Task: estimate the DD-r2SCAN result for Re on Hf's site in monoclinic HfO2 (P21/c) (net spin 1 μB at charge -4 and 0 μB at charge -5) (remark: an unsure charge correction).
Answer: ΔQ (-4/-5) 2.37 amu^½ Å and largest atomic displacement between the -4 and -5 charge states 0.12 Å

Task: estimate the HISS result for substitutional phosphorus on the oxygen site (P_O) in monoclinic InGaZnO4 (indium gallium zinc oxide) (P2/m) (ordered-cation model, O site with local environment In×3, Zn×1, mean 2.12 Å, N↑ − N↓ equivalent to 1 μB at q = +4 and 0 μB at q = +3) (remark: it has rearranged away from the named sites; one charge is never the lowest (negative U); an unsure charge correction).
Answer: ΔQ (+4/+3) 7.66 amu^½ Å and largest atomic displacement between the +4 and +3 charge states 0.85 Å

Task: estimate the DD-r2SCAN result for substitutional phosphorus on the nitrogen site (P_N) in β-trisilicon tetranitride (at the N site with 3 Si neighbors (average distance 1.74 Å), spin moment 0 μB in the 0 charge state and 1 μB in the -1 charge state) (remark: one charge is never the lowest (negative U)).
Answer: ΔQ (0/-1) 2.33 amu^½ Å and largest atomic displacement between the 0 and -1 charge states 0.26 Å

Task: estimate the DFT (r2SCAN) result for mercury at a substitutional site (Hg_Ge) in diamond-cubic germanium (Fd-3m) (M_tot = 2 μ_B at q = 0, M_tot = 1 μ_B at q = -1) (remark: the spin is unsure; less sure for a partly filled level; depends on the cell's size).
Answer: ΔQ (0/-1) 1.00 amu^½ Å and largest atomic displacement between the 0 and -1 charge states 0.03 Å